Simulation summary

compound & space group & theory & result \\
\hline
BiF$_6$Y & Fm$\bar{3}$m, cubic & r²SCAN & calculated lowest direct energy gap with spin–orbit effects 4.78 eV \\
SrGdCuTe2S & Cmcm & r2SCAN+rVV10 & energy above the hull (EAH) 27 meV/atom; cohesive energy (E$_{coh}$) 4.64 eV/atom; crystallographic density D$_x$ 6.25 g/cc; formation enthalpy with spin-orbit coupling -1.564 eV/atom \\
Ba$_2$BiCu$_3$O$_6$ & P4/mmm, tetragonal & r2SCAN+U & highest spin moment in any atom-centred sphere 0.60 Bohr magnetons \\
YIrPO & P4/nmm & r²SCAN & bulk modulus K 133 GPa \\
AtCl$_4$K$_5$ & R$\bar{3}$m, rhombohedral & r2SCAN+rVV10 shifted to the HSE06 gap & lowest photon energy with direct absorption coefficient α$_{dir}$ ≥ 1 μm⁻¹ 4.03 eV; calculated offset of the absorption onset above the band gap 0.16 eV; lowest photon energy with direct absorption coefficient α$_{dir}$ ≥ 10 μm⁻¹ 5.91 eV; coefficient of direct absorption for 589 nm light 0.00 per μm; photovoltaic efficiency limit of a 0.5 μm film from direct optical transitions 0.1 % \\
Ba$_2$In$_3$Pt$_4$Zn & P$\bar{4}$m2, tetragonal & r²SCAN & average volume of barium atoms by Bader partitioning 25.7 Å3; average volume of platinum atoms by Bader partitioning 27.7 Å3; average volume of zinc atoms by Bader partitioning 16.4 Å3; average volume of indium atoms by Bader partitioning 19.6 Å3 \\
BaO$_6$SrWY & P2, monoclinic & HSE & largest absolute integrated magnetization in any W atomic sphere 0.41 Bohr magnetons \\
Y5Ni6 & Cmmm & r²SCAN & worst-axis resistivity scaling figure of merit ρ$_0$ × λ 38.3 ×10⁻¹⁶ Ω m² \\